Computed values

LDA gives Ge<sub>4</sub>Se<sub>3</sub>Te [Pm, monoclinic] (remark: doubtful: it relaxed to a cell whose proportions differ from the given one's by over 8%) an atomic volume of 22.6 Å^3/atom.